Simulation summary

formula & symmetry & system & method & remark & result \\
\hline
amorphous InGaZnO4 of low density (4.75 g/cm³) & - & O atom (bonded to 1 In, 1 Ga and 2 Zn at 1.87 to 2.23 Å), defect-free, quenched sample 1 & r2SCAN with semicore states & such values missed their lab check; a learned potential made the glass & oxygen-17 quadrupolar coupling C_Q 3.27 MHz \\
alpha-quartz silica & No. 154 & H$_{\mathrm{i}}$–P$_{\mathrm{Si}}$, charge 0, C1 symmetry, local vibrational mode: the 2nd highest of 6, a bend or wag of H across its bond to P & r²SCAN & - & fractional contribution of the defect's hydrogen atom to the kinetic energy of the mode 0.91; mode kinetic energy fraction on O at 1.60 Å from the defect's P 0.06; angle of the mode eigenvector to the crystallographic c axis at the defect's hydrogen atom 26 ° \\
m-HfO$_2$(-111) fluorinated to 18.3 F per nm² & - & ligand transfer F* + AlCl(CH3)2 → Cl* + AlF(CH3)2, which hands Cl to a top Hf atom (originally bonded to 5 F and 3 O; already with 1 Cl in place of as many F), surface area of 1.31 nm² per cell & RPBE//r2SCAN+rVV10 & not checked against measurements; the starting surface has a lower form; the surface is metastable, as it has a lower form & pre-reaction adsorption energy, negative for a bound state -0.03 eV; energy of the adsorbed product state with respect to the separated reactants 0.77 eV \\
a-BN (sp²) & - & one HCl molecule, at the minimum-energy site of one simulation cell, centre 3.25 Å from the closest atom of the guest-free glass, closest contact H···N = 2.16 Å & r2SCAN+rVV10 & not checked against measurements; the glass is a bond-switching model; for the intact gas, which may also react with the glass & solution energy (relative to the free gas, negative if bound) -0.67 eV; zero-point energy correction to the solution energy 0.05 eV \\
transition state for diffusion of H into the stepped Ru(10-15) surface & - & H coverage 1.0 atoms/nm², between the most stable subsurface sites at depths of up to 2.15 Å and 2.15–4.3 Å & rev-vdW-DF2 & - & maximal displacement magnitude among host atoms 0.25 Å; elastic strain energy stored in the host lattice 0.40 eV \\
α-Al$_2$O$_3$(0001), hydroxylated, 15.3 bridging OH groups/nm² & - & reaction O-H* + Ta(NMe2)5 → O-Ta(NMe2)4* + HNMe2 (first ligand exchange), A = 1.37 nm² per surface cell & RPBE//r2SCAN+rVV10 & not checked against measurements & adsorption energy prior to reaction, negative for binding 0.56 eV; reaction energy from separated reactants to separated products, best site found 0.93 eV; pre-desorption reaction energy, from separated reactants to adsorbed products 2.86 eV \\
amorphous Si$_3$N$_4$ film surface with NH$_2$ and NH site densities of 4.3 and 4.3 nm⁻², respectively & - & (dimethylamino)trimethylsilane adsorbed, A = 1.16 nm² per cell & transition-state theory on optB88-vdW//r2SCAN+rVV10 & not checked against measurements; one patch of a glass that a learned potential made; the slab has a lower form & Arrhenius desorption activation energy of the intact molecule at 250 °C 0.74 eV; log10(k$_{des}$/s⁻¹) for molecular desorption at 150 °C 9.0; log10(k$_{des}$/s⁻¹) for molecular desorption at 250 °C 10.7; log10(k$_{des}$/s⁻¹) for molecular desorption at 350 °C 11.8; log10(k$_{des}$/s⁻¹) for molecular desorption at 450 °C 12.6 \\
clean Si(100)-p(2×2) with buckled dimers & - & I atom (bonded to Si of the surface; one of 2 alike) of reacted SiI4 (split into I2Si (on Si) and 2 × I (on Si)), areal coverage of 0.85 per square nanometer & r2SCAN ΔSCF on r2SCAN+rVV10 geometries & its lab check passed, but had no case like this; other products may be lower & binding energy E$_b$ of the iodine 3d5/2 level with respect to the vacuum level of the surface without adsorbates (calibrated to one measured line) 624.48 eV \\